{"compound": "thermal ALD of Rh on Rh(111) using sequential Rh(acac)(cod), O3 and H2 pulses", "system": "doses: 10 Pa for 2 s then 100 Pa for 10 s then 100 Pa for 10 s, with 5 s purges, acac: acetylacetonate, cod: 1,5-cyclooctadiene", "method": "a mean-field microkinetic model on RPBE//rev-vdW-DF2 (worse than guessing on published processes)", "remark": "this model missed its lab check; the model has no sink for the precursor's carbon, so any that stays limits growth; no growth of Rh; that may be false, as this functional puts deposition too far uphill", "net Rh growth per cycle (100 °C) [atoms/nm²]": 0.00, "net Rh growth per cycle (200 °C) [atoms/nm²]": 0.00, "net Rh growth per cycle (300 °C) [atoms/nm²]": 0.00, "net Rh growth per cycle (400 °C) [atoms/nm²]": -0.14}